compound, space group, system, method, remark, result
substitutional C at a site 2.2 Å below the Nb(110) surface, -, carbon relaxes away from the ideal site, rev-vdW-DF2, "this method missed its lab check on pure metals; metastable, as a structure with a displaced host atom lies over 1 eV lower", "substitutional defect formation energy (μ_C from gaseous CH₄ minus 2 H₂, μ_Nb from bulk solid Nb) 3.00 eV; segregation energy ΔE_seg referenced to a like site 4.6 Å beneath the surface (negative values favour this site) 0.06 eV"
MoSi2, I4/mmm, "free-standing 0.91 nm thick (110) film, 4 atomic layers, 300 K, current along [1-1-1]", RPBE on rescaled r2SCAN geometries, not checked against measurements, ballistic conductance per unit width for a Fermi level shift of -0.2 eV 6.62 G₀/nm; ballistic conductance per unit width for a Fermi level shift of -0.1 eV 5.63 G₀/nm; ballistic conductance per unit width for a Fermi level shift of +0.1 eV 4.43 G₀/nm; ballistic conductance per unit width for a Fermi level shift of +0.2 eV 5.05 G₀/nm
bond scission in a free CrO₂(NH₂)₂ molecule to form CrO₂(NH₂) and NH₂, -, -, ωB97M-V//ωB97X-D3(BJ), "not checked against measurements; unsure, as CCSD(T) disagrees; the double hybrid and the other functionals disagree; a structure keeps a stray imaginary mode", "bond strength (BDE, 0 K) 2.49 eV"
a-InGaZnO₄ at a low density of 5.53 g/cm³, -, "Zn atom (bonded to 4 O; 3.40 Å from the defect) at interstitial H (charge -1; as a hydroxyl; nearest metals Zn at 2.4 Å, In at 2.5 Å, In at 2.5 Å, In at 2.6 Å and Ga at 2.9 Å)", LAK on r2SCAN geometries, "such values missed their lab check; a learned potential made the glass; it may ionize in a larger cell; metals trap two of the electrons, and in HSE06 such forms are almost never as stable as charge +1", ⁶⁷Zn quadrupole coupling C_Q (eQV_zz/h) 23.6 MHz